{"formula": "wurtzite AlN", "sg": "P63mc", "case": "interstitial H, net spin 0 μB at charge +1 and 1 μB at charge 0, in a metastable form at charge 0", "xc": "r²SCAN", "remark": "one charge is never the lowest (negative U); such energies were too low in their lab check", "vertical absorption energy for exciting an electron from the defect at charge 0 to the conduction band [eV]": 2.36, "vertical optical emission energy, defect to valence band, charge 0 before capture [eV]": 2.55}
{"formula": "amorphous indium gallium oxide with an atomic In:Ga ratio of 3:1", "case": "O atom (bonded to 4 In; 3.27 Å from the defect) at an O vacancy (charge 0; the missing O was bonded to 3 In; nearest metals In at 1.7 Å, In at 2.0 Å, In at 2.1 Å, In at 3.7 Å and In at 3.7 Å)", "xc": "r²SCAN", "remark": "not checked against measurements; a learned potential made the glass; the structure isn't a minimum in HSE06; it may ionize in a larger cell; with the core hole its sign may differ", "O 1s binding energy shift without final-state effects, relative to the O average in the defect-free film [eV]": 0.14, "initial-state ΔBE(O 1s) vs. the same atom without the defect [eV]": 0.00}
{"formula": "amorphous In-Ga-Zn oxide (In:Ga:Zn = 1:3:6)", "case": "Ga atom (bonded to 4 O; 3.81 Å from the defect) at an O vacancy holding one H (charge +1; as H on metal; the missing O was bonded to 1 Ga and 2 Zn; nearest metals Ga at 1.8 Å, Zn at 1.9 Å, Zn at 2.3 Å, Zn at 2.6 Å and Ga at 3.3 Å)", "xc": "r²SCAN", "remark": "not checked against measurements; a learned potential made the glass; without the cell's charged background, about 0.2 eV higher per unit of positive charge; with the core hole its sign may differ", "Ga 1s binding energy shift without final-state effects, relative to the Ga average in the defect-free film [eV]": 0.34, "initial-state ΔBE(Ga 1s) vs. the same atom without the defect [eV]": 0.29}
{"formula": "OH-terminated α-cristobalite SiO2(101) bearing 4.9 single Si–OH groups per square nanometer", "case": "Zr atom (in C7H12NOZr; bonded to O, N and 5 C, and to O of the surface) of the adsorbed product of the step O-Zr(C5H5)(NMe2)2* + H2O → O-Zr(C5H5)(NMe2)(OH)* + HNMe2 (earlier: ZrCp(NMe2)3 binds at O-H and loses NMe2 as HNMe2), areal coverage of 0.61 per square nanometer", "xc": "r²SCAN on r²SCAN+rVV10 geometries", "remark": "the product may have lower forms", "ground-state QTAIM charge of Zr [e]": 2.42, "QTAIM charge of Zr in the presence of the core hole, including the hole's charge [e]": 2.35, "Bader electron gain ΔN of the adsorbate in response to core ionization (overestimates the transferred charge)": 0.21}
{"formula": "gas-phase electron-impact dissociative ionization CH2FBr + e⁻ → Br⁺ + CH2F + 2e⁻", "xc": "ωB97M-V//ωB97X-D3(BJ)", "thermochemical onset at 0 K [eV]": 14.59}
{"formula": "isolated neutral Ne–Tc atom pair", "case": "lowest state found, E(AB) − E(A) − E(B)", "xc": "scalar-relativistic PBE0", "remark": "not checked against measurements", "pair potential V(r) at r = 0.5 Å [eV]": 866.1, "pair potential V(r) at r = 0.6 Å [eV]": 472.3, "pair potential V(r) at r = 0.7 Å [eV]": 268.2, "pair potential V(r) at r = 0.8 Å [eV]": 162.2, "pair potential V(r) at r = 0.9 Å [eV]": 103.7, "pair potential V(r) at r = 1 Å [eV]": 68.23}
{"formula": "gaseous MgI(NH2)", "case": "name: amidoiodomagnesium", "xc": "B2GP-PLYP-D3(BJ)//ωB97X-D3(BJ)", "remark": "not checked against measurements", "IE_v [eV]": 8.98, "adiabatic ionization potential [eV]": 8.77, "electron affinity (vertical) [eV]": 0.19, "EA_adiab [eV]": 0.75, "vertical detachment energy of the anion [eV]": 1.46}
{"formula": "gas-phase reaction InCl3(PMe3) → InCl3 + PMe3", "xc": "a collision-limit estimate on PBE0-D3(BJ)", "remark": "not checked against measurements", "log10 k_∞ (s⁻¹), upper bound, 200 °C": 1.2, "log10 k_∞ (s⁻¹), upper bound, 300 °C": 4.1, "log10 k_∞ (s⁻¹), upper bound, 400 °C": 6.2}
{"formula": "gas-phase dissociative electron attachment e⁻ + ZrPhCl3 → ZrPhCl2 + Cl⁻", "xc": "PBE0-D3(BJ)//ωB97X-D3(BJ)", "remark": "not checked against measurements", "thermochemical onset at 0 K [eV]": 1.53}
{"formula": "aqueous conversion of [Pb(C3H4N2)(H2O)4]²⁺ (roughly square pyramidal, singlet, ligand bound by 1 ring N, protonated at ring N) to [Pb(C3H4N2)(H2O)3]²⁺ (seesaw, singlet, ligand bound by 1 ring N, protonated at ring N)", "case": "balanced by liquid water; ligand, in any protonation state: pyrazole", "xc": "r²SCAN-D4/SMD//B3LYP-D4 with no outer waters", "remark": "not checked against measurements", "standard free energy change ΔG° at 25 °C [kJ mol⁻¹]": -4.6}
{"formula": "C atom occupying a grain-boundary interstice in hcp Ru, asymmetric 86° boundary, (8 -9 1 5)/(4 -3 -1 -15)", "case": "MLIP stability rank 44/84 (rank 1 most stable), solute coverage 0.97 atoms/nm²", "xc": "r²SCAN", "min. C-Ru interatomic distance, d_min [Å]": 1.93, "Q_Bader of solute C [e]": -0.81, "volume of the Voronoi polyhedron around the C solute [Å³]": 9.1}
{"formula": "gaseous MnH(CO)5", "case": "name: pentacarbonylhydridomanganese", "xc": "binary-encounter-Bethe (BEB) theory on Hartree-Fock orbitals with an ωB97M-V threshold", "remark": "not checked against measurements; its ionization threshold is unsure; Hartree-Fock's electronic state may differ from DFT's", "maximum total electron ionization cross section σ_max [Å²]": 16.0, "electron energy at which the ionization cross section peaks [eV]": 100}